{"compound": "GaSr2SbAs", "space_group": "P21/m", "method": "r2SCAN+rVV10", "band centre from the Fermi level (filled shells, Sb 5p) [eV]": -2.71, "electrons per atom (filled shells, As 4s)": 1.7, "band centre from the Fermi level (filled shells, As 4s) [eV]": -10.65, "electrons per atom (filled shells, As 4p)": 4.5, "band centre from the Fermi level (filled shells, As 4p) [eV]": -2.34}
{"compound": "La3Ba2Se6", "space_group": "C2/m", "method": "r2SCAN+rVV10", "band centre from the Fermi level (filled shells, Se 4p) [eV]": -3.73}
{"compound": "La4SnCBi", "space_group": "Cmcm", "method": "DFT-r2SCAN", "band centre from the Fermi level (filled shells, Sn 5p) [eV]": -1.61, "electrons per atom (filled shells, C 2p)": 3.0, "band centre from the Fermi level (filled shells, C 2p) [eV]": -2.07, "electrons per atom (filled shells, Bi 6s)": 1.6, "band centre from the Fermi level (filled shells, Bi 6s) [eV]": -10.98, "electrons per atom (filled shells, Bi 6p)": 3.8}
{"compound": "Zr4C3As", "space_group": "P63/mmc", "method": "DFT-r2SCAN", "band centre from the Fermi level (filled shells, As 4p) [eV]": -3.08}
{"compound": "IrAc2Te", "space_group": "R-3m", "method": "r2SCAN+rVV10", "band centre from the Fermi level (filled shells, Te 5s) [eV]": -11.24, "electrons per atom (filled shells, Te 5p)": 4.4, "band centre from the Fermi level (filled shells, Te 5p) [eV]": -2.96}
{"compound": "Th4SiPTe2", "space_group": "P2/m", "method": "r2SCAN+rVV10", "band centre from the Fermi level (filled shells, P 3p) [eV]": -3.54, "electrons per atom (filled shells, Te 5s)": 1.6, "band centre from the Fermi level (filled shells, Te 5s) [eV]": -12.36, "electrons per atom (filled shells, Te 5p)": 4.3, "band centre from the Fermi level (filled shells, Te 5p) [eV]": -4.10}
{"compound": "AuLa8As3Te4", "space_group": "R-3m", "method": "r2SCAN+rVV10", "band centre from the Fermi level (filled shells, As 4s) [eV]": -10.50, "electrons per atom (filled shells, As 4p)": 3.8, "band centre from the Fermi level (filled shells, As 4p) [eV]": -2.51, "electrons per atom (filled shells, Te 5s)": 1.6, "band centre from the Fermi level (filled shells, Te 5s) [eV]": -11.88, "electrons per atom (filled shells, Te 5p)": 4.4}
{"compound": "NpPtRbS3", "space_group": "Cmcm", "method": "r2SCAN+rVV10", "band centre from the Fermi level (filled shells, Np 5f) [eV]": -0.88, "electrons per atom (filled shells, S 3p)": 4.5, "band centre from the Fermi level (filled shells, S 3p) [eV]": -3.23}
{"compound": "Ga2Mg5As6", "space_group": "Pbam", "method": "DFT-r2SCAN", "band centre from the Fermi level (filled shells, As 4p) [eV]": -3.20}
{"compound": "Np2KS4", "space_group": "P2/m", "method": "r2SCAN+rVV10", "band centre from the Fermi level (filled shells, S 3p) [eV]": -3.10}
{"compound": "Ag4GeSb3Te8", "space_group": "R-3m", "method": "r2SCAN+rVV10", "band centre from the Fermi level (filled shells, Sb 5s) [eV]": -9.16, "electrons per atom (filled shells, Sb 5p)": 2.8, "electrons per atom (filled shells, Te 5s)": 1.9, "band centre from the Fermi level (filled shells, Te 5s) [eV]": -11.47, "electrons per atom (filled shells, Te 5p)": 4.4, "band centre from the Fermi level (filled shells, Te 5p) [eV]": -3.07}
{"compound": "Sn3SeS2", "space_group": "Immm", "method": "r2SCAN+rVV10", "band centre from the Fermi level (filled shells, S 3p) [eV]": -3.96}